{"formula": "La2CoNi3As4", "sg": "P-4m2", "xc": "DFT (r2SCAN)", "energy above hull [meV/atom]": 14}
{"formula": "Li2HfO3", "sg": "C2/c, No. 15", "case": "Mn atom occupying a Hf lattice site (MnHf), under the most favorable growth conditions for the defect", "xc": "r2SCAN with HSE06 band edges", "remark": "further charges may be stable", "formation energy with Fermi level at valence band top (charge +1) [eV]": -0.15, "formation energy with Fermi level at valence band top (charge 0) [eV]": 0.51}
{"formula": "Sr4Zr3TiO12", "sg": "P-1", "case": "at 300 K", "xc": "DFT (r2SCAN)", "median free path (heat carriers) [nm]": 1.5, "median speed (heat carriers) [km/s]": 2.5, "median lifetime (heat carriers) [ps]": 0.77}
{"formula": "PbFCl-type NdOCl", "case": "N atom occupying an O lattice site (NO), under the most favorable growth conditions for the defect", "xc": "r2SCAN with HSE06 band edges", "formation energy with Fermi level in mid gap [eV]": 1.22}
{"formula": "NbRh6Ir2", "sg": "C2/m, No. 12", "case": "193Ir Mössbauer resonance", "xc": "DFT (r2SCAN)", "quadrupole splitting (Ir) [mm/s]": -0.39, "field gradient Vzz (Ir) [×10²¹ V/m²]": -2.49, "field gradient's asymmetry (Ir)": 0.28}
{"formula": "CuHg2BS4", "sg": "I-4, No. 82", "case": "F atom occupying a S lattice site (FS)", "xc": "hybrid DFT (HSE06)", "transition level above valence band (+1/-1) [eV]": 0.93, "transition level below conduction band (+1/-1) [eV]": 0.32}
{"formula": "YAuSi", "sg": "Immm, No. 71", "xc": "DFT (r2SCAN)", "field gradient's asymmetry (Si)": 0.47}
{"formula": "Ca5SeS4", "sg": "C2/m", "case": "Mn on Ca's site, site 4i at 0.4 0 0.6, in the growth that favours it most", "xc": "r2SCAN with HSE06 band edges", "formation energy with Fermi level at valence band top (charge +2) [eV]": -0.23, "formation energy with Fermi level at valence band top (charge +1) [eV]": -0.13, "formation energy with Fermi level at valence band top (charge 0) [eV]": 0.46}
{"formula": "TaNiPtCu", "sg": "I-4m2", "xc": "DFT (r2SCAN)", "field gradient Vzz (Ta) [×10²¹ V/m²]": 0.86, "quadrupole coupling size (Ta) [MHz]": 66.2, "highest NQR line (Ta) [MHz]": 14.2}
{"formula": "non-crystalline Te-As (29 at.% As, balance Te)", "xc": "r2SCAN with HSE06's shift", "calculated Tauc gap [eV]": 0.801, "refractive index at 1550 nm": 4.175}
{"formula": "Ba5As2OS", "sg": "Cmc21, No. 36", "case": "n-type conduction", "xc": "r2SCAN + SOC", "remark": "The undoped crystal's own electrons and holes change the coefficient by 10 μV/K or more up to 10¹⁸ per cm³ at 900 K, and the second set's often at heavier doping and lower temperature too. Those values hang on the gap, and on giving electrons and holes the same relaxation time. r2SCAN usually makes a gap too narrow. HSE06 gives these bands a gap of 1.12 eV", "Seebeck coefficient at 600 K (doping 1e+21 per cm³) [μV/K]": -37}
{"formula": "Ti4Ir2Pt3", "sg": "C2/m, No. 12", "xc": "DFT (r2SCAN)", "field gradient Vzz (Ir) [×10²¹ V/m²]": 13.1, "field gradient's asymmetry (Ir)": 0.46, "quadrupole coupling size (Ir) [MHz]": 259, "highest NQR line (Ir) [MHz]": 134}
{"formula": "CrPdPt3", "sg": "C2/m, No. 12", "xc": "DFT (r2SCAN)", "field gradient's asymmetry (Pd)": 0.29}
{"formula": "MnCoRhAl", "sg": "F-43m, No. 216", "xc": "r2SCAN + SOC", "orbital moments (spins along [1 −1 1], Mn) [μB]": 0.016, "orbital moments (spins along [1 −1 1], Rh) [μB]": 0.008, "orbital moments (spins along [110], Mn) [μB]": 0.017}
{"formula": "pyrochlore Lu2Sn2O7 (110)/cubic Cu3VS4 (110) stack", "xc": "r2SCAN+rVV10 with HSE06 band edges", "valence offset (film less substrate) [eV]": -2.74, "conduction offset (film less substrate) [eV]": -0.29}
{"formula": "WIr", "sg": "P4/mmm, No. 123", "xc": "DFT (r2SCAN)", "field gradient Vzz (Ir) [×10²¹ V/m²]": -5.33, "field gradient's asymmetry (Ir)": 0.00, "quadrupole coupling size (Ir) [MHz]": 105, "highest NQR line (Ir) [MHz]": 52.6}